Computed values

We ran PBEsol on Rb2LiMnF6 (Fm-3m) and found that its density is 4.235 g/cm³, its mean distance to the nearest neighbour is 2.154 Å, its lattice constant a is 8.163 Å and its mean distance from the Rb site to its 12 nearest neighbours is 2.888 Å.